SiC (P63mc), recoiling C atom, 4H polytype, on one of the polytype's inequivalent sites, bonded to 4 Si, 192-atom cell at 0 K, kicked along [0.01 0.04 -0.05 1], 69° from pointing at a bonded neighbour, on a line that passes 0.1 Å from the Si atom 3.1 Å ahead by r2SCAN molecular dynamics → highest kinetic energy reached by any atom except the primary knock-on atom after a recoil of 11.9 eV 1.3 eV, highest kinetic energy reached by any atom except the primary knock-on atom after a recoil of 14.3 eV 2.0 eV, highest kinetic energy reached by any atom except the primary knock-on atom after a recoil of 17.2 eV 2.5 eV, highest kinetic energy reached by any atom except the primary knock-on atom after a recoil of 20.6 eV 4.3 eV, highest kinetic energy reached by any atom except the primary knock-on atom after a recoil of 24.8 eV 7.1 eV, highest kinetic energy reached by any atom except the primary knock-on atom after a recoil of 29.7 eV 10.4 eV
BN (boron nitride) (F$\bar{4}$3m), PKA on the N sublattice, primary knock-on atom with 4 bonds to B, initial velocity along [0.32 -0.48 1], 26° from head-on with a bonded neighbor, aimed 0.6 Å wide of the N atom 4.4 Å ahead, 184-atom system at 0 K by r2SCAN molecular dynamics → highest kinetic energy reached by any atom except the primary knock-on atom after a recoil of 11.9 eV 2.9 eV, highest kinetic energy reached by any atom except the primary knock-on atom after a recoil of 17.2 eV 4.5 eV, highest kinetic energy reached by any atom except the primary knock-on atom after a recoil of 24.8 eV 6.6 eV, highest kinetic energy reached by any atom except the primary knock-on atom after a recoil of 29.7 eV 7.9 eV, highest kinetic energy reached by any atom except the primary knock-on atom after a recoil of 35.7 eV 9.5 eV, highest kinetic energy reached by any atom except the primary knock-on atom after a recoil of 42.8 eV 11.0 eV
AlN (aluminium nitride) (P6$_3$mc), PKA on the Al sublattice, WZ, PKA coordinated by 4 N, 192 atoms, 0 K, [-0.73 1 -0.27 -0.28] recoil, 43° to a PKA→bonded neighbor vector, impact parameter b = 1.0 Å for N 3.5 Å downrange by r2SCAN molecular dynamics → highest kinetic energy reached by any atom except the primary knock-on atom after a recoil of 11.9 eV 1.9 eV, highest kinetic energy reached by any atom except the primary knock-on atom after a recoil of 14.3 eV 2.1 eV, highest kinetic energy reached by any atom except the primary knock-on atom after a recoil of 17.2 eV 2.6 eV, highest kinetic energy reached by any atom except the primary knock-on atom after a recoil of 20.6 eV 2.8 eV, highest kinetic energy reached by any atom except the primary knock-on atom after a recoil of 24.8 eV 2.9 eV, highest kinetic energy reached by any atom except the primary knock-on atom after a recoil of 29.7 eV 4.4 eV
InGaZnO$_4$ (indium gallium zinc oxide), PKA on the O sublattice, layered Ga/Zn-ordered phase, axes b < a < c, first shell 3 In and 1 Zn, N = 182, 0 K, initial velocity ~3° off [$\bar{1}$00], 30° from the nearest neighbour bond, In atom 1.9 Å along the track at 1.1 Å impact parameter by r2SCAN molecular dynamics → highest kinetic energy reached by any atom except the primary knock-on atom after a recoil of 11.9 eV 1.6 eV, highest kinetic energy reached by any atom except the primary knock-on atom after a recoil of 14.3 eV 1.9 eV
AlSb (F-43m), recoiling Sb atom, bonded to 4 Al, 144-atom cell at 0 K, kicked along [-0.2 -1 -0.57], 29° from pointing at a bonded neighbour, on a line that passes 1.3 Å from the Al atom 2.3 Å ahead by r2SCAN molecular dynamics → highest kinetic energy reached by any atom except the primary knock-on atom after a recoil of 6.91 eV 1.6 eV, highest kinetic energy reached by any atom except the primary knock-on atom after a recoil of 8.29 eV 2.0 eV, highest kinetic energy reached by any atom except the primary knock-on atom after a recoil of 9.95 eV 2.4 eV, highest kinetic energy reached by any atom except the primary knock-on atom after a recoil of 11.9 eV 2.9 eV, highest kinetic energy reached by any atom except the primary knock-on atom after a recoil of 14.3 eV 3.4 eV, highest kinetic energy reached by any atom except the primary knock-on atom after a recoil of 15.7 eV 3.8 eV
Si$_2$N$_2$O (disilicon dinitride oxide), PKA on the Si sublattice, sinoite-type, c < b < a setting, N_3O_1 site, 200-atom supercell, 0 K, PKA direction ~3° from [001], 12° from a nearest-neighbour bond direction, impact parameter 0.2 Å to the Si atom 4.8 Å ahead by r2SCAN molecular dynamics → highest kinetic energy reached by any atom except the primary knock-on atom after a recoil of 11.9 eV 5.2 eV, highest kinetic energy reached by any atom except the primary knock-on atom after a recoil of 17.2 eV 8.1 eV, highest kinetic energy reached by any atom except the primary knock-on atom after a recoil of 20.6 eV 10.0 eV, highest kinetic energy reached by any atom except the primary knock-on atom after a recoil of 22.6 eV 11.3 eV, highest kinetic energy reached by any atom except the primary knock-on atom after a recoil of 24.8 eV 12.6 eV
InP (indium(III) phosphide) (F$\bar{4}$3m), PKA on the P sublattice, [0.17 -1 0.01] recoil in a 144-atom cell at 0 K, 4-fold In coordination, launched 48° from the vector to a bonded neighbour, initial line of flight passing 1.7 Å from the In atom 4.6 Å ahead by r2SCAN molecular dynamics → highest kinetic energy reached by any atom except the primary knock-on atom after a recoil of 6.91 eV 0.8 eV, highest kinetic energy reached by any atom except the primary knock-on atom after a recoil of 8.29 eV 0.9 eV, highest kinetic energy reached by any atom except the primary knock-on atom after a recoil of 9.95 eV 0.8 eV, highest kinetic energy reached by any atom except the primary knock-on atom after a recoil of 11.9 eV 1.0 eV, highest kinetic energy reached by any atom except the primary knock-on atom after a recoil of 14.3 eV 1.7 eV, highest kinetic energy reached by any atom except the primary knock-on atom after a recoil of 15.7 eV 1.7 eV
Sb2Te3, recoiling Te atom, tetradymite structure, bonded to 3 Sb, 140-atom cell at 0 K, at r2SCAN+rVV10's lattice, kicked about 3° off [11-20], 42° from pointing at a bonded neighbour, on a line that passes 0.2 Å from the Te atom 4.3 Å ahead by r2SCAN molecular dynamics → highest kinetic energy reached by any atom except the primary knock-on atom after a recoil of 6.91 eV 1.1 eV, highest kinetic energy reached by any atom except the primary knock-on atom after a recoil of 7.57 eV 1.2 eV, highest kinetic energy reached by any atom except the primary knock-on atom after a recoil of 8.29 eV 1.4 eV, highest kinetic energy reached by any atom except the primary knock-on atom after a recoil of 9.95 eV 2.3 eV, highest kinetic energy reached by any atom except the primary knock-on atom after a recoil of 11.9 eV 3.5 eV, highest kinetic energy reached by any atom except the primary knock-on atom after a recoil of 13.1 eV 4.2 eV